Computed values

Crystal	Symmetry	Functional	Result
RbYP4O12	P21/c	r2SCAN meta-GGA	average QTAIM charge of Rb 0.91 e; average QTAIM charge of Y 2.41 e; average QTAIM charge of P 3.87 e; average QTAIM charge of O -1.57 e
Mg5Pd6P	Cmmm	r2SCAN meta-GGA	average QTAIM charge of Mg 1.59 e; average QTAIM charge of Pd -1.26 e; average QTAIM charge of P -0.37 e
BaMg2Hf2O7	I4/mmm	r2SCAN meta-GGA	average QTAIM charge of Ba 1.58 e; average QTAIM charge of Mg 1.75 e; average QTAIM charge of Hf 2.68 e; average QTAIM charge of O -1.49 e
GdNHBr	P63mc	r²SCAN+rVV10	average QTAIM charge of Gd 2.00 e; average QTAIM charge of N -1.62 e; average QTAIM charge of H 0.35 e; average QTAIM charge of Br -0.74 e
Na6CuF8	I4/mmm	r²SCAN+U	average QTAIM charge of Na 0.90 e; average QTAIM charge of Cu 1.41 e; average QTAIM charge of F -0.85 e
Cs4LiNp3O12	I4/mmm	r²SCAN+U	average QTAIM charge of Cs 0.85 e; average QTAIM charge of Li 0.95 e; average QTAIM charge of Np 2.85 e; average QTAIM charge of O -1.08 e
BaMg5Ga3	Cmcm	r2SCAN meta-GGA	average QTAIM charge of Ba 1.26 e; average QTAIM charge of Mg 1.38 e; average QTAIM charge of Ga -2.72 e
Mn6AlGe	P4/mmm	r2SCAN meta-GGA	average QTAIM charge of Mn 0.06 e; average QTAIM charge of Al 0.55 e; average QTAIM charge of Ge -0.93 e
Ca3TeO6	R-3	r2SCAN meta-GGA	average QTAIM charge of Ca 1.61 e; average QTAIM charge of Te 3.44 e; average QTAIM charge of O -1.38 e
Ca3Bi2Te6	R-3m	r²SCAN+rVV10	average QTAIM charge of Ca 1.47 e; average QTAIM charge of Bi 0.83 e; average QTAIM charge of Te -1.01 e
Bi3Mg2Nb3O14	R-3m	r2SCAN meta-GGA	average QTAIM charge of Bi 2.03 e; average QTAIM charge of Mg 1.78 e; average QTAIM charge of Nb 2.91 e; average QTAIM charge of O -1.31 e
SrHgPb	P63mc	r2SCAN meta-GGA	average QTAIM charge of Sr 1.38 e; average QTAIM charge of Hg -0.77 e; average QTAIM charge of Pb -0.62 e
C13H10N2O4	Pc	r²SCAN+rVV10	average QTAIM charge of C 0.20 e; average QTAIM charge of H 0.19 e; average QTAIM charge of O -0.87 e; average QTAIM charge of N -0.50 e
C20H17O2P	Cc	r²SCAN+rVV10	average QTAIM charge of C -0.09 e; average QTAIM charge of H 0.08 e; average QTAIM charge of P 3.20 e; average QTAIM charge of O -1.36 e
C27H26O5S	P1	r²SCAN+rVV10	average QTAIM charge of C 0.15 e; average QTAIM charge of H 0.05 e; average QTAIM charge of O -1.11 e; average QTAIM charge of S 0.02 e
Ca3Ni3Ga8	Immm	r2SCAN meta-GGA	average QTAIM charge of Ca 1.35 e; average QTAIM charge of Ni -0.51 e; average QTAIM charge of Ga -0.32 e